First-principles data

formula	symmetry	functional	Zn 3d orbital occupancy per atom	occupied Zn 3d band centre relative to EF [eV]	In 5s orbital occupancy per atom	occupied In 5s band centre relative to EF [eV]	In 5p orbital occupancy per atom	occupied In 5p band centre relative to EF [eV]
ZnIn5Ga4	C2/m	r2SCAN	10	-7.78	1.3	-4.52	1.7	-3.76